Simulation summary

near-interface oxygen interstitial in SiO2/4H-SiC(1-100), depth of 0.1 Å in amorphous SiO2 from interface 2, 3 Si neighbor(s) in charge state +2, 2 Si neighbor(s) in charge state -2; HISS (remark: one site in one model; a metastable level in HSE06; its rebonding leaves an atom further out short of a bond; its depth differs with its charge; the same calculation in HSE06 missed its lab check); -1/-2 trap level above the valence band edge of 4H-SiC 3.27 eV